Simulation summary

| crystal | space group | theory | volume [A^3/atom] |
|---|---|---|---|
| ordered Mg₀.₅Cd₀.₅Se₂ | P2₁/c, no. 14 | r2SCAN+rVV10 | 23.3 |
| UCrC₂ | Pnma, no. 62 | r2SCAN meta-GGA | 11.7 |
| HfZr₂Pd | P4mm, no. 99 | r2SCAN meta-GGA | 20.5 |
| MnTiO₄ | Cmmm, no. 65 | r2SCAN meta-GGA | 9.8 |